Calculations on B1 indium antimonide with PET-OMAD-S (machine-learned potential) yield a highest Γ-point phonon frequency of the simulation cell of 137.8 cm^-1.
With PBEsol, we obtain for intermetallic Ti3Rh (Cmcm, #63) a Debye temperature (elastic) of 412.6 K.
Calculations on intermetallic RuIr7 (Fm-3m, #225) with HSE06 yield an electronic density of states near the Fermi level (within about 0.2 eV) of 0.734 states/eV per atom, a G_H of 279.3 GPa, a Young's modulus (Voigt–Reuss–Hill average) of 677.4 GPa, a C11 of 688.4 GPa, a C12 of 245.3 GPa and a C44 of 326.1 GPa.
Calculations on Al1 In2 P2 Sb1 (P3m1, #156) with MACE-MPA-0 (machine-learned potential) yield a lowest ω_opt(Γ) (< 0 if imaginary) of 42.97 cm^-1.
Calculations on cadmium lead selenide (CdPbSe2) (P4/mmm, #123) with r2SCAN+SOC yield an electronic density of states near the Fermi level (within about 0.4 eV) of 0.156 states/eV per atom and an enthalpy of mixing ΔH_mix from the Fm-3m end members PbSe and CdSe of 60.51 meV per atom.
Calculations on cadmium zinc telluride (Cd4ZnTe5) (I-4m2, #119) with N12 yield a hole effective mass m_h* harmonically averaged over directions of 0.156 m_e.
With rev-vdW-DF2, we obtain for strontium calcium arsenide (Sr3Ca5As4) (C2, #5) (+2.25% shear deformation between [010] and [001]) an energy relative to the unstrained structure of 0.667 meV per atom and a shear stress component of 0.414 GPa.
With MACE-MPA-0 (machine-learned potential), we obtain for Hg5 Mg1 Se2 Te4 (P3m1, #156) a C44 of 11.45 GPa, a ν_H of 0.333, a polycrystalline longitudinal elastic wave velocity v_l of 2.846 km s⁻¹, a polycrystalline transverse sound velocity of 1.425 km s⁻¹ and a Debye temperature (elastic) of 145.9 K.
Calculations on As1 Cl1 Se1 (P3m1, #156) with LDA yield an effective mass of electrons of 0.26 m_e.
Calculations on Ba2SrSO6 (Fm-3m) with LDA yield a volume of 13.1 Å³/atom.
Calculations on MoGe (Pm-3m) with PBEsol (remark: doubtful) yield an average Fermi velocity of 4.034 10⁵ m/s.
With r2SCAN, we obtain for B1 Ga1 P2 (P3m1, #156) (remark: without LO-TO splitting) a highest phonon wavenumber at q = 0 (without LO–TO splitting) of 741 cm^-1.
With HSE06, we obtain for Mg2ScSn (P4/mmm) (at 2 GPa) a computed band gap E_g of 0.00 eV.
Calculations on BaLaZn4 (P6/mmm) with MACE-MPA-0 (machine-learned potential) yield an enthalpy of formation of -0.31 eV atom⁻¹.
With HISS, we obtain for B2 In1 N2 P1 (P3m1, #156) a computed band gap E_g of 0.00 eV.
Calculations on intermetallic LaAu2In2 (I4/mmm, #139) with optB86b-vdW (remark: doubtful: it includes the strain energy of another functional's geometry) yield an enthalpy of formation of -0.59 eV atom⁻¹.